Computed values

r²SCAN gives PtO(PO4) (space group C2/c, monoclinic) an elastic constant (C11) of 316 GPa, an elastic constant (C12) of 43.6 GPa, an elastic constant (C13) of 115 GPa, an elastic constant (C22) of 93.6 GPa, an elastic constant (C23) of 53.3 GPa and an elastic constant (C33) of 233 GPa.

r²SCAN predicts that La6C2O3N (space group C2/m) has an elastic constant (C11) of 208 GPa, an elastic constant (C12) of 76.8 GPa, an elastic constant (C13) of 77.5 GPa, an elastic constant (C22) of 210 GPa, an elastic constant (C23) of 77.6 GPa and an elastic constant (C33) of 182 GPa.

r²SCAN+rVV10 gives C10H20CdN10O10 (space group P-1) an elastic constant (C24) of 0.6 GPa, an elastic constant (C25) of -2.2 GPa, an elastic constant (C26) of -7.0 GPa, an elastic constant (C34) of -0.1 GPa, an elastic constant (C35) of -1.0 GPa and an elastic constant (C36) of -4.5 GPa.

r²SCAN predicts that Er2Ni2In (space group P4/mbm, tetragonal) has an elastic constant (C11) of 140 GPa, an elastic constant (C12) of 73.5 GPa, an elastic constant (C13) of 73.6 GPa, an elastic constant (C33) of 124 GPa, an elastic constant (C44) of 54.3 GPa and an elastic constant (C66) of 48.2 GPa.

r²SCAN gives Zr3Pd4Bi2Sb2 (space group I-42m, tetragonal) an elastic constant (C11) of 152 GPa, an elastic constant (C12) of 84.1 GPa, an elastic constant (C13) of 80.7 GPa, an elastic constant (C33) of 149 GPa, an elastic constant (C44) of 46.1 GPa and an elastic constant (C66) of 53.3 GPa.

r²SCAN predicts that SrGa2P2 (space group P2/m, monoclinic) has an elastic constant (C11) of 115 GPa, an elastic constant (C12) of 50.0 GPa, an elastic constant (C13) of 25.8 GPa, an elastic constant (C22) of 139 GPa, an elastic constant (C23) of 13.5 GPa and an elastic constant (C33) of 149 GPa.

r²SCAN predicts that Y3Pd3Al8 (space group C2/m, monoclinic) has an elastic constant (C46) of -9.9 GPa.

r²SCAN+U predicts that Ba2MnNbO6 (space group C2/c) has an elastic constant (C44) of 77.6 GPa, an elastic constant (C55) of 75.7 GPa, an elastic constant (C66) of 89.6 GPa, an elastic constant (C15) of 8.0 GPa, an elastic constant (C25) of -20.1 GPa and an elastic constant (C35) of -10.7 GPa.

r²SCAN predicts that RhV3S6 (space group P-1, triclinic) has an elastic constant (C24) of -0.4 GPa, an elastic constant (C25) of -5.1 GPa, an elastic constant (C26) of -2.6 GPa, an elastic constant (C34) of 0.6 GPa, an elastic constant (C35) of 1.8 GPa and an elastic constant (C36) of -0.2 GPa.

r²SCAN predicts that Si (silicon) (space group Cm, monoclinic) has an elastic constant (C11) of 165 GPa, an elastic constant (C12) of 51.8 GPa, an elastic constant (C13) of 53.1 GPa, an elastic constant (C22) of 175 GPa, an elastic constant (C23) of 36.6 GPa and an elastic constant (C33) of 161 GPa.

r²SCAN predicts that Mn3Pt4Au (space group Pmmm) has an elastic constant (C11) of 264 GPa, an elastic constant (C12) of 158 GPa, an elastic constant (C13) of 156 GPa, an elastic constant (C22) of 262 GPa, an elastic constant (C23) of 134 GPa and an elastic constant (C33) of 259 GPa.

r²SCAN gives Ni2Rh (space group Immm, orthorhombic) an elastic constant (C11) of 395 GPa, an elastic constant (C12) of 179 GPa, an elastic constant (C13) of 111 GPa, an elastic constant (C22) of 310 GPa, an elastic constant (C23) of 185 GPa and an elastic constant (C33) of 405 GPa.